Simulation summary

When a neutral S-on-W antisite defect in WNbS₃Se (space group P3m1, #156) (cell size N_atoms = 24) is calculated with DFT-PBE, the density of states within about 0.4 eV of the Fermi level is 0.493 states/eV per atom.